Simulation summary

crystal	symmetry	case	method	remark	result
TiN(100) (clean surface)	-	reaction RuO4 → RuO4* (between the inhibitors) at a full inhibitor layer of benzotriazole (bound by benzotriazole → C6H4N3* + ½ H2; 5.0 per nm²), less one molecule per cell,, 1.78 nm² cell, gas at 10 Pa	transition-state theory on r2SCAN+rVV10	not checked against measurements; from a constrained structure, not a true saddle; the adsorbed precursor is ionized, so this holds only at about one per cell; the top may be a constrained point on the way into the layer; with estimated vibrations	log₁₀ of the Arrhenius prefactor for the surface reaction starting from the adsorbed state, in s⁻¹, at 250 °C 12.1; log10 of the first-order rate constant for reaction of the adsorbed species, in s⁻¹, at 250 °C 3.5
the reaction CH3C(C)C(C)CH2* → CH2C(C)C(C)CH2* + H* on Ru(0001) precovered with 3.9 O per nm²	-	1.02 nm² cell	optB88-vdW//rev-vdW-DF2	not checked against measurements; the layer rearranges into a higher form than its reference, and a lower one may exist	ΔE_rxn (species adsorbed separately) 0.36 eV
bcc Mo(110) / L12 Al3Lu(111) junction	-	listed from the bottom up, matched at 18:4 surface cells, strained by up to 2.3%, close-packed rows parallel	DFT-PBEsol	the same calculation in r2SCAN missed its lab check; an idealized interface	adhesion work of Al3Lu atop Mo 3.88 J/m²
NH2/H-terminated Si(100)-(2×1) (one of each per dimer, all NH2 on the same side of the dimer row)	-	reaction N-H* + AlMe2(OiPr) → N-AlMe(OiPr)* + CH4 (first ligand exchange), 1.18 nm² cell	rev-vdW-DF2//r2SCAN+rVV10	not checked against measurements	energy change on reactant adsorption (adsorbed minus separated) -1.49 eV; reaction energy from separated reactants to separated products -1.35 eV; energy of the separated products relative to the separated reactants for the best site identified -2.13 eV; ΔE_rxn from separated reactants to products still adsorbed on the surface -1.54 eV; energy of desorption of the volatile reaction product 0.19 eV
H2O on Ge(100)-(2×1) bearing an OH–H pair on every dimer in the same-side (non-alternating) arrangement along the row	-	coverage 0.78 per nm², intact	RPA+rSE@PBEsol//r2SCAN+rVV10	not checked against measurements	E_ads (negative for stable adsorption) -0.69 eV
m-hafnium(IV) oxide	-	interstitial Co, net spin 1 μB at charge -2 and 0 μB at charge -3	DFT-r2SCAN	one charge is never the lowest (negative U); may be a broken-symmetry spin state; such barriers missed their lab check, and real ones can be far lower	height of the crossing point above the initial-state minimum in the configuration coordinate diagram, electron capture at q = -2 0.07 eV; Marcus barrier height for electron trapping at the defect with charge -2 0.07 eV
AlN(10-10) with 1 ML NH2 atop surface Al and 1 ML H atop surface N (one per site)	-	band of the Al-N stretch of NH bonded to Al and Hf (mixed with the motion of the slab's own bonds; one mode per cell) at the reacting site after the step N-H* + Hf(NMe2)4 → N-Hf(NMe2)3* + HNMe2, 0.9 nm² cell	DFT-PBEsol	not checked against measurements; the product may have lower forms	IR intensity per cell with the field normal to the surface 4.7 km/mol
substitutional Mg on Si sites at the (112)[1-10] symmetric tilt grain boundary of C11b-MoSi2	-	substituting for Si 2.8 Å from the boundary plane, one solute atom per 0.82 nm²	DFT-r2SCAN	not checked against measurements	segregation energy relative to a substitutional site in bulk MoSi2 (negative = favorable segregation) -0.32 eV
Cu monomer on a monolayer of Ti strained pseudomorphically to Ta(110)	-	-	DFT-PBEsol	the same calculation in r2SCAN+rVV10 missed its lab check on metal adatoms; the added element's arrangement is assumed	adsorption energy referenced to the isolated gas-phase atom (negative if bound) -3.821 eV
an adatom of H on free-standing monolayer SnSe (puckered)	-	-	r2SCAN+rVV10	not checked against measurements	formation enthalpy of the neutral defect with respect to H2(g) 1.17 eV
amorphous 5:1:6 indium-gallium-zinc oxide	-	Zn atom (with a share of the trapped electrons; neighbours O at 1.98, 1.98 and 1.99 Å; nearest metal In at 2.61 Å; 4.49 Å from the defect) at an O vacancy holding one H (charge -1; as H on metal; the missing O was bonded to 1 In, 1 Ga and 1 Zn; nearest metals Ga at 1.6 Å, In at 2.2 Å, Zn at 2.9 Å, In at 3.3 Å and In at 3.5 Å)	LAK on r2SCAN geometries	such values missed their lab check; a learned potential made the glass; it may ionize in a larger cell; metals trap two of the electrons, and in HSE06 such forms are almost never as stable as charge +1; the sign means little, as η is near 1	⁶⁷Zn C_Q -7.7 MHz; quadrupolar asymmetry 0.89
one CO molecule on free-standing graphene with a ten-atom hole (two fused rings) whose 8 rim atoms each carry one H	-	in its physisorption well	r2SCAN+rVV10	-	center-of-mass distance from the midplane of the sheet 2.23 Å; lateral distance of the center of mass from the defect center 0.40 Å; angle between the line from the molecule's O to its C and the normal that points away from the sheet 120 degrees; Bader charge of the molecule 0.00 e; shortest C(molecule)–H(sheet) distance 2.87 Å; shortest distance from the molecule's C to the sheet's C 3.62 Å
gas-phase dissociative ionization e⁻ + GaCl2(NEt2) → GaCl(NEt2) + Cl⁺ + 2 e⁻	-	-	ωB97M-V//ωB97X-D3(BJ)	not checked against measurements	thermodynamic energy threshold E_thr at 0 K 17.34 eV
wurtzite-type Zn0.67Mg0.33O containing Zr at 2.08% of cation sites and charge-balancing cation vacancies at 2.08% of cation sites	-	stress-free, one quasi-random Zn30Mg16ZrO48 cell, single domain	r2SCAN+rVV10	not checked against measurements	stiffness matrix element C11 197 GPa; stiffness matrix element C12 121 GPa; stiffness matrix element C13 105 GPa; stiffness matrix element C33 134 GPa; stiffness matrix element C44 43 GPa
bilayer of MoSSe (Se-Mo-S from the bottom) on MoSSe (S-Mo-Se from the bottom) in AbA AbA stacking	-	sites lettered from the bottom, anions in capitals	HSE06-D3(BJ) on r2SCAN+rVV10 geometries	not checked against measurements; sensitive to the layer spacing, which this method didn't relax	energy relative to AbA BcB stacking 122.20 meV per unit cell
InGaZnO4	P2/m	Sn on Ga's site next to a vacancy of Ga, Ga and Zn ordered in rows, charge -1, spin 1/2, about C1 symmetry, nucleus: In with 6 O at 2.09 to 2.25 Å, 4.81 Å from the atom with the most spin	DD-PBE0 on HSE06 geometries	this charge is never the stable one; the isotropic part lacks core polarization	Fermi contact hyperfine parameter a of ¹¹⁵In -12.9 MHz; anisotropic ¹¹⁵In hyperfine interaction constant b (A∥ = a + 2b) 0.42 MHz
(101)-oriented alpha-cristobalite SiO2 with 4.9 Q3 Si-OH surface sites per nm²	-	band of the Si-O stretch of OH bonded to Si (mixed with the motion of the slab's own bonds; one mode per cell) at the reacting site after the step O-H* + SiMe3Cl → O-SiMe2Cl* + CH4, 1.6 nm² cell	rev-vdW-DF2	the product may have lower forms	average interatomic distance in the bonds that stretch 1.632 Å
HfZrO4	P-1	interstitial Ta, an ordered alloy	r2SCAN with HSE06 band edges	a lower state may be missing; a further charge may be stable	max. stable charge state q 5 e; lowest stable defect charge state 0.00 e
bare α-Al2O3(0001)	-	reaction Al(acac)2* + Hacac(g) → Al(acac)3* + H* (on O) at a top Al atom (originally bonded to 3 O), 1.37 nm² cell	RPBE//r2SCAN+rVV10	not checked against measurements; a state may be metastable; crowded by its periodic images	energy change on ligand uptake -0.03 eV
second transition state in the aqueous oxidation of the Si-Sb bond of SiH2(OH)-SbH2 (a cluster model of antimony-doped silicon) by H2O2	-	3 further explicit waters, etchant at 1 mol/L, multistep oxidation; at this point: Si-Sb breaks	ωB97M-V/SMD//B3LYP-D4	-	WBI(Si–Sb_leaving) 0.20; IAO atomic charge at the Si centre 1.30 e; IAO charge q(Sb) of the leaving atom -0.54 e
HfSi (hafnium monosilicide)	#62	(011) face, outer planes as cut: Hf2/Hf2/Si2/Si2 at depths of 0.0/0.8/1.6/2.2 Å, axes: 6.9 × 3.8 × 5.2 Å	r2SCAN+rVV10//rev-vdW-DF2	not checked against measurements	vacuum work function 4.01 eV
cobalt-doped HfO2, monoclinic P21/c polymorph, 9.38% cation-site substitution, 4.69% of O sites vacant as compensation	-	stress-free, one quasi-random Hf29Co3O61 cell	DFT-PBEsol	not checked against measurements	energy referenced to the polar Pca21 structure -53.1 meV per formula unit
Mo(CH3C(O)CHC(CH2)O)(acac) dissociation to Mo(acac) + CH3C(O)CHC(CH2)O (all species adsorbed on Mo(321))	-	acac: acetylacetonate	RPBE//rev-vdW-DF2	this method puts whole depositions too far uphill	ΔE_rxn (species adsorbed separately) -0.82 eV
gas-phase dissociative ionization e⁻ + ZrCl3(NEtMe) → ZrCl3 + NEtMe⁺ (rearranged) + 2 e⁻	-	-	r2SCAN-D4//ωB97X-D3(BJ)	not checked against measurements	thermodynamic energy threshold E_thr at 0 K 9.07 eV
[SnF4(H2O)2] in aqueous solution	-	octahedral, singlet	B3LYP-D4/C-PCM with no outer waters	-	length of the O–H bond to the most positive H atom 0.975 Å; ZPVE 150.4 kJ mol⁻¹; tin coordination number (CN) 6
yttrium–hafnium neutral-atom pair in isolation	-	lowest electronic state found, head-on collision, by centre-of-mass energy	scalar-relativistic LDA	not checked against measurements	r_min(E = 300 eV) 0.931 Å; r_min(E = 1000 eV) 0.691 Å; r_min(E = 3000 eV) 0.512 Å
amorphous In-Ga-Zn oxide (In:Ga:Zn = 1:3:6)	-	O atom (neighbours Ga at 1.83 Å (which has 4 O), Zn at 2.05 Å (5 O), Zn at 2.06 Å (4 O), In at 2.20 Å (6 O); 3.7 Å from the defect) at an O vacancy holding one H (charge +1; as H on metal; the missing O was bonded to 2 In, 1 Ga and 1 Zn; nearest metals In at 1.8 Å, Zn at 2.2 Å, Ga at 2.2 Å, In at 2.5 Å and Zn at 3.4 Å)	HSE06 ΔSCF on r2SCAN geometries	not checked against measurements; a learned potential made the glass; includes a lasting rearrangement of the glass; without the cell's charged background, about 0.2 eV higher per unit of positive charge	oxygen 1s core-level binding energy minus its mean value in the film without defects 0.15 eV
conversion of one adsorbed C2H2 to 2 adsorbed CH species on the rhodium (111) surface precovered by CHC at an areal density of 3.0 per nm²	-	1.01 nm² cell	r2SCAN+rVV10//rev-vdW-DF2	the same calculation in rev-vdW-DF2 missed its lab check on clean surfaces' barriers; any barrier to entering the layer is left out; the slab's lower magnetic state isn't used	saddle-point energy with respect to the gaseous reactant -2.07 eV
gaseous SiF(OH)3⁺	-	doublet, cation of: fluorotrihydroxysilane	ωB97X-D3(BJ)	-	internuclear separation R(Si–F) 1.551 Å; shortest distance from the central silicon atom to a ligand oxygen atom 1.569 Å; longest centre–ligand distance r_max(Si–O) 1.676 Å; F-Si-O bond angle (min.) 109 deg; largest fluorine–silicon–oxygen bond angle 120 deg; smallest O–Si–O valence angle 83 deg
lone aluminum atom on a free-standing one-layer GaSe membrane with one missing Se atom in the top face	-	-	r2SCAN+rVV10	not checked against measurements; may not be converged; a lower state that displaces an atom of the sheet isn't counted	through-plane migration barrier across the sheet from the deepest site 2.47 eV
BFI⁻ + I dissociation channel of electron attachment to an isolated BFI2 molecule	-	-	B2GP-PLYP-D3(BJ)//ωB97X-D3(BJ)	not checked against measurements	thermodynamic energy threshold E_thr at 0 K 1.48 eV
Al3Sc (scandium trialuminide)	#221	free-standing wire, 1.55 nm across and running along [110],, 64 atoms per repeat, as Al48Sc16	RPBE on rescaled r2SCAN geometries	this method missed its lab check on elements' work functions	work function Φ 3.84 eV